Relaxed structures from a DFT study of interstitial Si near the interface of SiO2 on Si(001) (model 3)

They can include metastable forms and reference structures, such as a clean host or a free molecule. Learned potentials proposed many of the starting structures, and made any amorphous part.

A periodic cell (H6O69Si134, charge +1, net moment 1 μB), relaxed in r2SCAN:
209
Lattice="10.8886 0 0 0 10.8886 0 0.5359 0.1607 30.0152" pbc="T T T"
O 2.81 8.175 0.15
O 8.331 2.687 0.246
Si 4.374 4.09 0.635
Si 1.655 7.086 0.593
Si 3.926 9.301 0.613
Si 1.268 1.253 0.703
Si 7.438 7.346 0.732
Si 9.121 9.069 0.704
Si 7.245 1.558 0.758
Si 9.453 3.75 0.824
Si 2.804 5.394 1.852
Si 8.317 5.495 1.942
Si 0.072 8.188 1.947
Si 5.573 8.182 1.922
Si 2.82 0.012 1.96
Si 5.661 2.747 2.046
Si 8.291 10.815 2.071
Si 0.056 2.596 2.177
Si 4.213 6.741 3.236
Si 4.221 1.356 3.31
Si 1.484 4.068 3.317
Si 1.443 9.539 3.316
Si 6.978 4.137 3.364
Si 9.705 6.764 3.351
Si 6.835 9.538 3.383
Si 9.624 1.234 3.484
Si 2.839 8.123 4.614
Si 2.851 2.708 4.68
Si 8.28 2.704 4.731
Si 0.149 5.408 4.724
Si 5.548 5.438 4.69
Si 8.269 8.135 4.671
Si 5.523 10.897 4.747
Si 0.131 10.81 4.793
Si 4.208 4.067 6.046
Si 1.511 6.786 6.042
Si 6.914 6.78 6.041
Si 4.162 9.481 6.03
Si 1.49 1.338 6.055
Si 6.909 1.359 6.082
Si 9.666 4.038 6.064
Si 9.623 9.46 6.083
Si 5.558 2.719 7.431
Si 11.009 2.672 7.431
Si 2.854 5.422 7.424
Si 8.278 5.401 7.391
Si 5.539 8.13 7.396
Si 11.011 8.112 7.42
Si 2.82 10.843 7.409
Si 8.276 10.858 7.428
Si 4.186 1.332 8.727
Si 9.645 6.739 8.744
Si 6.9 9.477 8.745
Si 9.646 1.315 8.802
Si 1.488 4.036 8.755
Si 6.939 4.06 8.787
Si 4.205 6.782 8.799
Si 1.461 9.492 8.78
Si 2.844 2.674 10.113
Si 10.995 5.374 10.099
Si 8.278 8.103 10.082
Si 5.524 10.851 10.065
Si 8.284 2.686 10.165
Si 5.589 5.421 10.154
Si 2.817 8.144 10.162
Si 11.005 10.837 10.173
Si 6.867 1.281 11.43
Si 1.512 1.32 11.502
Si 4.216 4.027 11.457
Si 9.685 4.038 11.517
Si 1.438 6.725 11.458
Si 6.964 6.781 11.51
Si 9.612 9.431 11.467
Si 4.173 9.568 11.483
Si 5.505 2.6 12.816
Si 2.845 5.391 12.783
Si 10.909 8.015 12.834
Si 5.585 8.226 12.769
Si 8.208 10.794 12.764
Si 11.073 2.677 12.868
Si 8.311 5.381 12.887
Si 2.832 10.881 12.946
Si 9.608 1.24 14.03
Si 4.192 6.867 14.008
Si 6.908 3.927 14.097
Si 1.405 9.376 14.109
Si 1.589 4.04 14.235
Si 6.844 9.56 14.245
Si 4.185 1.383 14.37
Si 9.617 6.695 14.405
Si 5.69 5.581 15.204
Si 8.383 2.632 15.444
Si 10.878 10.7 15.391
Si 2.84 8.125 15.453
Si 11.15 5.365 15.636
Si 8.218 8.26 15.639
Si 5.608 10.956 15.704
Si 3.09 2.98 15.782
O 1.049 0.848 16.095
Si 7.711 5.942 16.21
Si 10.077 3.623 16.742
Si 4.353 4.652 16.817
Si 4.033 9.594 16.802
Si 1.885 6.553 16.9
Si 7.339 1.203 16.973
Si 9.425 9.744 16.973
Si 0.813 1.986 17.231
O 2.329 2.595 17.23
O 3.16 5.639 17.389
H 3.078 10.476 17.534
O 8.39 10.922 17.492
Si 7.2 7.415 17.831
H 9.584 3.969 18.09
O 5.274 4.187 18.072
O 6.96 2.162 18.245
O 1.236 7.246 18.224
O 10.078 8.947 18.243
Si 5.346 8.664 18.451
O 0.34 1.202 18.568
Si 6.464 3.54 18.955
Si 10.804 7.706 19.026
O 7.665 4.62 19.206
O 9.829 6.406 19.168
O 5.809 10.023 19.253
Si 8.248 6.136 19.504
O 4.711 7.64 19.563
Si 10.962 1.325 20.159
O 5.846 3.149 20.379
O 9.374 1.267 20.528
O 11.247 8.27 20.471
O 0.696 2.738 20.599
Si 5.643 10.493 20.798
O 4.629 0.846 20.919
O 0.765 10.916 20.858
O 3.276 3.068 21.003
O 8.095 6.367 21.105
Si 4.631 7.718 21.187
Si 4.717 2.424 21.27
O 7.082 10.97 21.321
O 1.636 5.08 21.397
Si 11.012 9.543 21.445
Si 1.795 3.455 21.535
Si 8.635 0.308 21.62
O 3.115 7.357 21.598
O 5.053 9.225 21.628
O 9.408 9.77 21.6
O 5.624 6.648 21.866
Si 7.079 6.139 22.345
Si 2.373 6.146 22.366
O 5.201 2.614 22.802
O 7.038 4.574 22.766
O 0.781 9.239 22.881
O 1.492 2.908 23.022
O 8.757 0.978 23.079
O 3.509 5.29 23.145
O 1.363 6.744 23.466
O 7.536 7.029 23.613
Si 6.213 3.517 23.682
H 1.952 3.278 23.782
Si 0.637 8.082 24
O 9.981 7.724 24.223
Si 8.087 1.184 24.526
O 7.181 2.526 24.51
O 5.342 4.376 24.744
Si 3.917 5.122 24.689
Si 8.583 7.239 24.823
O 7.205 10.755 24.916
O 2.731 4.189 25.298
O 4.013 6.568 25.388
O 1.276 8.582 25.383
O 9.299 1.405 25.573
O 8.76 5.812 25.584
O 5.492 8.781 25.73
O 8.046 8.389 25.836
H 2.777 10.586 25.794
Si 6.914 9.543 25.959
O 0.733 2.672 26.143
Si 4.551 7.664 26.45
Si 2.134 9.442 26.449
Si 2.004 3.556 26.592
Si 10.146 2.219 26.669
O 9.356 3.592 27.038
Si 8.956 5.166 27.05
O 3.275 8.447 27.069
O 3.075 2.61 27.341
O 5.233 4.16 27.447
O 6.913 10.207 27.439
O 1.592 4.785 27.548
O 5.389 6.838 27.58
O 1.145 9.992 27.61
O 5.336 1.452 27.747
O 10.137 6.017 27.792
O 10.363 1.193 27.914
O 7.569 5.318 27.857
Si 4.52 2.817 28.022
Si 5.99 5.435 28.123
Si 6.122 0.243 28.491
Si 0.576 5.506 28.566
Si 11.012 10.756 28.595
O 9.895 9.705 29.147
O 1.39 6.705 29.28
H 7.677 7.274 29.317
O 5.077 10.193 29.302
O 7.189 0.937 29.479
O 4.36 3.097 29.615
O 10.967 4.405 29.636
H 2.304 2.303 29.67
O 5.742 5.339 29.733
O 0.875 0.293 29.965

A periodic cell (H6O69Si134, charge +1, net moment 1 μB), relaxed in r2SCAN:
209
Lattice="10.8886 0 0 0 10.8886 0 0.5359 0.1607 30.0152" pbc="T T T"
O 2.85 8.212 0.128
O 8.359 2.731 0.228
Si 4.421 4.097 0.639
Si 1.704 7.118 0.601
Si 3.966 9.332 0.62
Si 1.327 1.295 0.7
Si 7.484 7.394 0.746
Si 9.181 9.106 0.732
Si 7.289 1.593 0.773
Si 9.476 3.78 0.851
Si 2.846 5.42 1.838
Si 5.611 8.227 1.925
Si 2.872 0.061 1.959
Si 8.36 5.543 1.953
Si 0.13 8.227 1.957
Si 5.713 2.791 2.059
Si 8.336 10.862 2.075
Si 0.073 2.608 2.177
Si 4.247 6.788 3.242
Si 4.256 1.415 3.323
Si 1.508 4.106 3.307
Si 1.484 9.603 3.33
Si 7.012 4.202 3.386
Si 9.742 6.822 3.363
Si 6.867 9.595 3.386
Si 9.645 1.283 3.518
Si 2.879 8.187 4.611
Si 5.562 0.072 4.748
Si 2.882 2.776 4.679
Si 8.314 2.774 4.745
Si 0.187 5.465 4.718
Si 5.584 5.509 4.704
Si 8.307 8.207 4.669
Si 0.171 10.878 4.804
Si 1.541 6.859 6.041
Si 4.194 9.558 6.038
Si 1.517 1.424 6.071
Si 6.931 1.437 6.093
Si 4.229 4.143 6.055
Si 9.697 4.122 6.078
Si 6.949 6.872 6.055
Si 9.649 9.538 6.094
Si 2.854 0.044 7.407
Si 8.306 0.063 7.429
Si 0.155 2.772 7.444
Si 5.578 2.8 7.432
Si 2.883 5.511 7.423
Si 8.314 5.498 7.398
Si 0.153 8.194 7.412
Si 5.58 8.233 7.41
Si 4.196 1.435 8.748
Si 9.661 1.425 8.805
Si 1.515 4.149 8.78
Si 6.958 4.157 8.778
Si 9.679 6.846 8.761
Si 4.237 6.879 8.796
Si 1.485 9.587 8.772
Si 6.922 9.607 8.776
Si 5.546 0.109 10.103
Si 11.031 0.062 10.147
Si 2.865 2.786 10.137
Si 5.607 5.511 10.143
Si 11.035 5.5 10.125
Si 8.307 8.221 10.084
Si 2.858 8.255 10.139
Si 8.299 2.807 10.163
Si 1.503 1.438 11.508
Si 6.855 1.478 11.484
Si 4.237 4.147 11.493
Si 9.695 4.164 11.516
Si 1.502 6.864 11.476
Si 6.98 6.879 11.483
Si 9.632 9.583 11.455
Si 4.192 9.676 11.483
Si 5.605 8.31 12.736
Si 8.206 10.951 12.734
Si 2.892 5.516 12.826
Si 10.986 8.203 12.798
Si 2.851 0.127 12.924
Si 5.53 2.818 12.948
Si 11.054 2.8 12.87
Si 8.344 5.531 12.878
Si 9.537 1.419 14.047
Si 4.27 6.977 14.067
Si 1.425 9.572 14.137
Si 1.591 4.142 14.229
Si 6.96 4.203 14.245
Si 6.904 9.63 14.166
Si 9.697 6.89 14.269
Si 4.164 1.485 14.402
Si 2.845 8.24 15.424
Si 10.844 10.912 15.369
Si 5.731 5.804 15.455
Si 8.305 8.322 15.532
Si 8.294 2.757 15.554
Si 11.09 5.489 15.581
Si 5.574 10.933 15.613
Si 3.006 3.052 15.817
O 0.878 1.203 16.06
Si 9.916 3.876 16.837
Si 4.27 4.724 16.815
Si 1.857 6.665 16.835
Si 7.166 1.181 16.938
Si 4.116 9.558 16.851
Si 9.4 9.88 16.888
Si 7.018 7.042 17.001
Si 0.687 2.205 17.318
O 2.207 2.794 17.306
O 3.077 5.712 17.398
O 8.299 0.094 17.451
Si 8.956 5.855 17.625
H 3.245 10.438 17.693
O 5.248 4.245 18.054
O 1.254 7.465 18.131
O 10.078 9.182 18.223
O 6.473 1.87 18.28
Si 5.506 8.385 18.322
O 11.15 1.238 18.555
O 9.754 6.612 18.853
Si 10.778 7.872 18.88
Si 5.936 3.191 19.028
O 6.007 9.675 19.256
O 4.858 7.349 19.438
O 7.228 3.838 19.824
Si 10.808 1.199 20.122
O 4.852 2.917 20.18
O 9.208 1.06 20.428
O 11.159 8.195 20.418
O 0.456 2.6 20.701
Si 5.623 10.199 20.742
O 0.639 10.815 20.829
O 4.494 0.462 20.89
Si 4.619 7.454 21.026
Si 8.069 4.277 21.091
O 8.184 5.898 21.285
Si 4.343 1.99 21.382
H 9.262 3.511 21.38
O 1.644 4.773 21.411
O 3.102 7.047 21.369
Si 10.93 9.428 21.425
O 6.968 10.8 21.396
Si 8.538 0.138 21.594
O 5.015 8.931 21.554
O 9.323 9.614 21.636
O 2.843 2.368 21.79
Si 1.451 3.203 21.813
O 5.625 6.448 21.832
Si 2.361 5.934 22.276
Si 7.037 6.078 22.427
O 7.032 4.305 22.563
O 5.307 2.272 22.674
O 0.745 9.126 22.842
O 8.751 0.915 22.995
O 3.521 5.164 23.095
O 0.68 3.053 23.218
O 1.358 6.624 23.329
Si 6.178 3.225 23.61
O 7.441 6.847 23.743
Si 0.615 7.929 23.923
H 1.097 2.935 24.075
O 9.942 7.562 24.098
Si 8.197 1.086 24.497
O 7.222 2.395 24.478
O 5.384 4.236 24.552
Si 3.977 5.052 24.627
Si 8.614 7.123 24.869
O 7.364 10.652 24.927
O 4.229 6.513 25.24
O 2.825 4.199 25.346
O 1.226 8.38 25.334
O 9.442 1.407 25.461
O 8.819 5.696 25.589
H 2.722 10.399 25.624
O 5.579 8.765 25.727
O 8.122 8.296 25.864
Si 7.01 9.483 26.006
O 0.83 2.684 26.1
Si 4.642 7.6 26.378
Si 2.118 9.281 26.359
Si 10.248 2.181 26.63
Si 2.099 3.551 26.632
O 3.299 8.308 26.934
O 9.427 3.518 27.037
Si 9.033 5.091 27.082
O 3.159 2.569 27.339
O 5.314 4.126 27.391
O 5.472 6.787 27.509
O 1.173 9.869 27.53
O 7.006 10.181 27.459
O 1.672 4.753 27.601
O 5.429 1.427 27.701
O 10.469 1.118 27.82
O 10.222 5.974 27.751
O 7.644 5.268 27.868
Si 4.614 2.787 28.013
Si 6.058 5.396 28.109
Si 6.195 0.234 28.505
Si 0.643 5.506 28.597
Si 11.122 10.704 28.556
O 9.986 9.721 29.162
O 1.438 6.732 29.274
H 7.728 7.318 29.326
O 5.127 10.195 29.283
O 7.241 0.958 29.483
O 4.47 3.081 29.594
H 2.355 2.428 29.735
O 10.999 4.427 29.655
O 5.774 5.339 29.7
O 1.067 0.31 29.838

A periodic cell (H6O69Si134, charge +2), relaxed in r2SCAN:
209
Lattice="10.8886 0 0 0 10.8886 0 0.5359 0.1607 30.0152" pbc="T T T"
O 2.819 8.221 0.144
O 8.322 2.737 0.235
Si 4.378 4.097 0.62
Si 1.67 7.13 0.597
Si 3.941 9.338 0.611
Si 1.287 1.274 0.669
Si 7.442 7.393 0.745
Si 9.142 9.095 0.724
Si 7.257 1.588 0.754
Si 9.439 3.79 0.842
Si 2.812 5.425 1.832
Si 2.839 0.065 1.948
Si 5.575 8.229 1.926
Si 5.667 2.78 2.039
Si 8.313 5.543 1.951
Si 0.09 8.229 1.958
Si 8.306 10.861 2.064
Si 0.052 2.612 2.152
Si 4.208 6.789 3.231
Si 4.219 1.414 3.31
Si 1.471 4.111 3.292
Si 1.448 9.607 3.315
Si 6.962 4.196 3.365
Si 9.703 6.82 3.352
Si 6.834 9.6 3.374
Si 9.619 1.287 3.491
Si 2.839 8.189 4.602
Si 5.525 0.074 4.737
Si 2.845 2.777 4.663
Si 8.278 2.774 4.72
Si 0.147 5.465 4.708
Si 5.542 5.506 4.692
Si 8.269 8.207 4.655
Si 0.134 10.879 4.791
Si 4.189 4.141 6.039
Si 1.5 6.859 6.027
Si 6.912 6.87 6.033
Si 4.159 9.557 6.021
Si 1.482 1.423 6.05
Si 6.899 1.438 6.072
Si 9.655 4.118 6.058
Si 9.611 9.536 6.075
Si 2.819 0.044 7.391
Si 8.268 0.061 7.411
Si 5.542 2.799 7.415
Si 11.006 2.769 7.421
Si 2.842 5.509 7.41
Si 8.27 5.494 7.38
Si 5.546 8.23 7.389
Si 10.999 8.193 7.4
Si 4.169 1.426 8.728
Si 9.638 6.832 8.739
Si 1.447 9.59 8.75
Si 9.624 1.425 8.778
Si 1.476 4.139 8.758
Si 6.907 4.163 8.763
Si 4.199 6.882 8.77
Si 6.886 9.602 8.753
Si 5.51 0.094 10.092
Si 10.999 0.072 10.129
Si 2.835 2.782 10.117
Si 8.258 2.807 10.125
Si 5.55 5.517 10.139
Si 10.996 5.487 10.108
Si 8.266 8.209 10.058
Si 2.823 8.257 10.109
Si 6.828 1.478 11.445
Si 1.482 6.851 11.435
Si 9.604 9.568 11.408
Si 1.498 1.427 11.492
Si 4.185 4.138 11.489
Si 9.652 4.143 11.488
Si 6.923 6.892 11.469
Si 4.147 9.664 11.47
Si 10.998 8.212 12.742
Si 8.177 10.933 12.671
Si 11.023 2.781 12.846
Si 2.829 5.515 12.844
Si 8.289 5.518 12.829
Si 5.53 8.298 12.752
Si 2.828 0.117 12.933
Si 5.493 2.803 12.914
Si 9.566 1.324 13.985
Si 4.216 6.949 14.115
Si 9.638 6.936 14.144
Si 1.428 9.53 14.143
Si 6.811 9.705 14.112
Si 1.509 4.136 14.234
Si 6.916 4.186 14.2
Si 4.125 1.513 14.395
Si 8.304 2.694 15.382
Si 8.253 8.393 15.37
Si 10.852 10.837 15.386
Si 5.699 5.75 15.477
Si 2.826 8.237 15.508
Si 10.969 5.592 15.623
Si 5.56 0.119 15.654
Si 2.968 3.09 15.825
O 0.907 1.106 16.08
Si 9.911 3.707 16.721
Si 7.091 7.054 16.845
Si 7.264 1.236 16.908
Si 4.241 4.715 16.901
Si 1.8 6.655 16.912
Si 4.194 9.534 16.877
Si 9.353 9.804 16.854
Si 0.702 2.122 17.319
O 2.184 2.781 17.301
Si 9.055 5.736 17.299
O 3.02 5.699 17.438
O 8.327 10.969 17.417
H 3.366 10.333 17.835
O 6.838 2.156 18.194
O 5.12 4.185 18.174
O 9.844 8.892 18.164
O 1.064 7.248 18.258
Si 5.649 8.372 18.327
O 11.124 1.23 18.572
Si 6.318 3.473 18.978
O 9.53 6.322 18.962
Si 10.601 7.721 18.966
O 7.548 4.549 19.246
O 6.162 9.683 19.194
O 4.973 7.351 19.41
Si 8.779 5.178 20.097
Si 10.906 1.177 20.177
O 5.794 3.041 20.415
H 9.832 4.219 20.389
O 9.322 1.141 20.541
O 10.896 8.079 20.488
O 4.72 0.637 20.68
O 0.696 2.511 20.734
Si 5.736 10.266 20.671
O 0.673 10.677 20.716
Si 4.734 7.484 21.022
O 3.268 2.747 21.116
Si 4.747 2.155 21.271
O 8.296 6.055 21.333
O 1.688 4.851 21.385
O 3.203 7.086 21.352
O 5.042 9.021 21.445
O 7.058 10.83 21.373
Si 10.9 9.396 21.465
Si 1.819 3.236 21.64
Si 8.588 0.247 21.695
O 5.752 6.493 21.779
O 9.349 9.71 21.773
Si 2.447 5.982 22.268
Si 7.102 5.953 22.46
O 5.296 2.279 22.789
O 0.8 9.088 22.819
O 6.965 4.392 22.856
O 8.711 1.035 23.081
O 1.494 2.787 23.146
O 3.587 5.194 23.099
O 1.439 6.646 23.331
Si 6.153 3.284 23.739
O 7.502 6.901 23.692
H 1.857 3.258 23.906
Si 0.666 7.925 23.947
O 10.007 7.541 24.145
Si 8.13 1.127 24.586
O 7.145 2.405 24.647
Si 3.908 5.045 24.672
O 5.195 4.089 24.751
Si 8.621 7.128 24.849
O 7.333 10.642 24.925
O 2.616 4.285 25.291
O 4.17 6.495 25.311
O 1.286 8.423 25.333
O 9.382 1.383 25.564
O 8.79 5.699 25.591
O 5.574 8.73 25.727
H 2.747 10.463 25.692
O 8.135 8.301 25.858
Si 7.001 9.464 25.993
O 0.766 2.686 26.198
Si 4.622 7.601 26.412
Si 2.136 9.326 26.388
Si 2.039 3.573 26.629
Si 10.19 2.186 26.704
O 3.305 8.349 26.984
O 9.365 3.53 27.097
Si 9.012 5.113 27.083
O 3.187 2.627 27.244
O 5.366 4.139 27.437
O 1.149 9.891 27.544
O 6.975 10.165 27.454
O 5.446 6.807 27.564
O 5.402 1.434 27.719
O 1.695 4.751 27.666
O 10.231 5.986 27.722
O 10.417 1.133 27.912
O 7.657 5.344 27.919
Si 4.606 2.812 27.988
Si 6.067 5.427 28.143
Si 6.173 0.229 28.486
Si 0.627 5.523 28.593
Si 11.078 10.691 28.573
O 9.946 9.684 29.158
O 1.4 6.76 29.28
H 7.682 7.336 29.327
O 5.105 10.199 29.288
O 7.225 0.94 29.476
H 2.295 2.357 29.647
O 4.392 3.107 29.573
O 10.959 4.468 29.67
O 5.77 5.348 29.74
O 1.003 0.247 29.898

A periodic cell (H6O69Si134, charge +2), relaxed in r2SCAN:
209
Lattice="10.8886 0 0 0 10.8886 0 0.5359 0.1607 30.0152" pbc="T T T"
O 2.848 8.214 0.131
O 8.356 2.734 0.229
Si 4.415 4.096 0.636
Si 1.702 7.121 0.601
Si 3.965 9.334 0.619
Si 1.324 1.293 0.698
Si 7.48 7.395 0.745
Si 9.177 9.107 0.729
Si 7.287 1.595 0.771
Si 9.474 3.782 0.851
Si 2.841 5.421 1.838
Si 5.608 8.228 1.925
Si 2.87 0.063 1.957
Si 8.355 5.545 1.951
Si 0.126 8.229 1.955
Si 5.708 2.792 2.057
Si 8.332 10.863 2.073
Si 0.07 2.608 2.176
Si 4.241 6.79 3.239
Si 4.251 1.418 3.322
Si 1.501 4.109 3.305
Si 1.479 9.606 3.327
Si 7.006 4.205 3.382
Si 9.737 6.825 3.36
Si 6.862 9.598 3.385
Si 9.639 1.285 3.515
Si 2.873 8.19 4.607
Si 5.556 0.075 4.746
Si 2.876 2.779 4.676
Si 8.307 2.777 4.74
Si 0.179 5.468 4.717
Si 5.578 5.511 4.7
Si 8.302 8.209 4.666
Si 0.165 10.881 4.801
Si 1.534 6.863 6.037
Si 4.187 9.56 6.035
Si 1.51 1.428 6.067
Si 6.924 1.44 6.089
Si 4.223 4.147 6.051
Si 9.687 4.125 6.076
Si 6.943 6.874 6.051
Si 9.643 9.541 6.089
Si 2.846 0.047 7.403
Si 8.3 0.066 7.424
Si 0.147 2.777 7.439
Si 5.569 2.803 7.427
Si 2.877 5.515 7.419
Si 8.302 5.5 7.399
Si 0.146 8.198 7.407
Si 5.575 8.236 7.404
Si 4.188 1.438 8.742
Si 9.653 1.43 8.799
Si 1.506 4.154 8.774
Si 6.941 4.159 8.78
Si 9.672 6.849 8.754
Si 4.23 6.884 8.79
Si 1.477 9.592 8.768
Si 6.916 9.61 8.77
Si 5.538 0.11 10.094
Si 11.024 0.07 10.142
Si 2.854 2.79 10.131
Si 5.588 5.514 10.147
Si 11.028 5.506 10.119
Si 8.302 8.224 10.076
Si 2.854 8.261 10.132
Si 8.289 2.808 10.157
Si 9.627 9.588 11.446
Si 1.498 1.442 11.506
Si 6.844 1.476 11.476
Si 4.212 4.147 11.5
Si 9.686 4.168 11.505
Si 1.498 6.871 11.467
Si 6.974 6.883 11.473
Si 4.185 9.682 11.479
Si 5.593 8.308 12.725
Si 8.194 10.946 12.726
Si 2.861 5.52 12.84
Si 11.005 8.231 12.787
Si 2.85 0.137 12.924
Si 5.518 2.816 12.939
Si 11.033 2.798 12.864
Si 8.336 5.532 12.867
Si 9.523 1.41 14.038
Si 4.26 6.978 14.062
Si 1.549 4.134 14.247
Si 6.947 4.202 14.226
Si 9.696 6.92 14.226
Si 1.434 9.59 14.151
Si 6.881 9.633 14.157
Si 4.155 1.496 14.407
Si 5.724 5.794 15.441
Si 2.861 8.252 15.429
Si 10.846 10.932 15.372
Si 8.264 2.747 15.537
Si 8.335 8.359 15.495
Si 11.089 5.554 15.589
Si 5.571 10.945 15.62
Si 3.001 3.066 15.836
O 0.852 1.255 16.052
Si 9.906 3.856 16.802
Si 4.278 4.734 16.835
Si 1.883 6.693 16.853
Si 7.068 7.03 16.942
Si 4.17 9.526 16.86
Si 9.407 9.9 16.89
Si 7.16 1.183 16.953
Si 0.698 2.218 17.339
O 2.214 2.801 17.335
O 3.084 5.722 17.417
O 8.297 0.099 17.455
Si 8.895 5.718 17.744
H 3.322 10.356 17.773
O 5.274 4.257 18.059
O 1.265 7.484 18.145
O 10.061 9.169 18.217
O 6.48 1.88 18.292
Si 5.578 8.365 18.335
O 11.108 1.254 18.547
O 9.778 6.588 18.777
Si 10.782 7.88 18.878
Si 5.958 3.205 19.046
O 6.047 9.668 19.253
O 4.924 7.321 19.428
O 7.271 3.865 19.808
Si 10.797 1.192 20.128
O 4.889 2.947 20.21
O 9.199 1.056 20.437
O 11.113 8.169 20.425
O 0.466 2.586 20.695
Si 5.629 10.201 20.736
O 4.511 0.477 20.848
O 0.629 10.788 20.793
Si 4.636 7.441 21.016
Si 8.067 4.248 21.134
O 8.209 5.871 21.305
O 3.119 7.014 21.324
Si 4.358 1.992 21.386
H 9.243 3.458 21.427
O 1.646 4.76 21.418
Si 10.917 9.417 21.43
O 6.964 10.795 21.407
O 4.993 8.934 21.522
Si 8.533 0.139 21.614
O 9.314 9.614 21.648
O 2.853 2.361 21.775
Si 1.457 3.189 21.818
O 5.653 6.461 21.831
Si 2.377 5.925 22.268
Si 7.053 6.075 22.442
O 7.017 4.295 22.568
O 5.311 2.25 22.688
O 0.75 9.123 22.833
O 8.748 0.925 23.003
O 3.542 5.166 23.088
O 0.679 3.014 23.212
O 1.383 6.635 23.312
Si 6.169 3.21 23.632
O 7.46 6.846 23.751
Si 0.631 7.928 23.925
H 1.075 2.93 24.085
O 9.961 7.551 24.1
Si 8.2 1.084 24.513
O 7.224 2.393 24.494
O 5.377 4.226 24.563
Si 3.974 5.055 24.63
Si 8.633 7.122 24.883
O 7.37 10.647 24.926
O 4.234 6.515 25.237
O 2.81 4.209 25.336
O 1.246 8.386 25.328
O 9.447 1.404 25.47
O 8.827 5.692 25.596
H 2.73 10.411 25.635
O 5.592 8.757 25.723
O 8.14 8.3 25.868
Si 7.019 9.48 26.011
O 0.827 2.689 26.093
Si 4.65 7.6 26.38
Si 2.129 9.287 26.364
Si 10.253 2.181 26.638
Si 2.097 3.555 26.628
O 3.31 8.312 26.936
O 9.429 3.515 27.046
Si 9.035 5.088 27.091
O 3.161 2.573 27.327
O 5.315 4.127 27.391
O 5.477 6.786 27.51
O 1.175 9.863 27.533
O 7.008 10.181 27.46
O 1.672 4.753 27.602
O 5.427 1.427 27.7
O 10.482 1.12 27.827
O 10.222 5.975 27.758
O 7.646 5.265 27.874
Si 4.612 2.787 28.01
Si 6.059 5.395 28.112
Si 6.194 0.236 28.504
Si 0.645 5.507 28.6
Si 11.125 10.7 28.559
O 9.983 9.721 29.161
O 1.44 6.734 29.274
H 7.721 7.319 29.326
O 5.127 10.196 29.283
O 7.239 0.96 29.483
O 4.461 3.081 29.591
H 2.345 2.424 29.727
O 11.003 4.429 29.661
O 5.77 5.339 29.703
O 1.067 0.299 29.847
